First-principles data

crystal & system & functional & remark & 0 K thermochemical limit for the reaction [eV] \\
\hline
the gas-phase dissociative electron attachment e⁻ + SiHBr2 → SiBr2⁻ + H & - & r²SCAN-D4//ωB97X-D3(BJ) & not checked against measurements & 0.63 \\
reaction CHClBr(g) + e⁻ → CHBr(g) + Cl⁻(g) & - & r²SCAN-D4//ωB97X-D3(BJ) & not checked against measurements; a ground state's spin is unsure & 0.23 \\
gas-phase dissociative ionization e⁻ + InMe(nPr) → InMe⁺ + nPr + 2 e⁻ & - & r²SCAN-D4//ωB97X-D3(BJ) & not checked against measurements & 8.14 \\
gas-phase EI fragmentation pathway SiHF$_2$Br + e⁻ → SiF$_2$Br + H⁺ + 2e⁻ & - & PBE0-D3(BJ)//ωB97X-D3(BJ) & not checked against measurements & 17.48 \\
ZrI⁻ + O dissociation channel of electron attachment to an isolated ZrOI molecule & - & B2GP-PLYP-D3(BJ)//ωB97X-D3(BJ) & not checked against measurements; spin-contaminated & 6.85 \\
gas-phase dissociative ionization e⁻ + GaH(NEtMe) → Ga(NEtMe) + H⁺ + 2 e⁻ & - & PBE0-D3(BJ)//ωB97X-D3(BJ) & not checked against measurements & 14.93 \\
the gas-phase dissociative ionization e⁻ + SiOF2 → SiF2⁺ + O + 2 e⁻ & - & PBE0-D3(BJ)//ωB97X-D3(BJ) & not checked against measurements & 15.73 \\
gas-phase dissociative ionization e⁻ + WF5(NEt2) → WF4(NEt2)⁺ + F + 2 e⁻ & - & PBE0-D3(BJ)//ωB97X-D3(BJ) & not checked against measurements & 11.89 \\
gas-phase dissociative ionization e⁻ + Rh(MeCp)2 → Rh(MeCp)⁺ + MeCp + 2 e⁻ & - & B2GP-PLYP-D3(BJ)//ωB97X-D3(BJ) & not checked against measurements & 10.37 \\
the gas-phase dissociative ionization e⁻ + GeEt4 → GeEt3⁺ + C2H5 + 2 e⁻ & - & ωB97M-V//ωB97X-D3(BJ) & not checked against measurements & 9.29 \\
the gas-phase dissociative ionization e⁻ + C2H5F → C2H5⁺ + F + 2 e⁻ & parent molecule: fluoroethane & CCSD(T)//ωB97X-D3(BJ) & - & 12.88 \\
formation of the InH(NiPr$_2$)⁺/H⁻ ion pair in electron collisions with free InH$_2$(NiPr$_2$) molecules & - & r²SCAN-D4//ωB97X-D3(BJ) & not checked against measurements & 8.08 \\